DFT results

| formula | space group | method | energy of mixing from BN and AlN in the F-43m structure [meV/atom] |
|---|---|---|---|
| AlB3N4 | P-43m | PET-OMat-S (machine-learned potential) | 306.4 |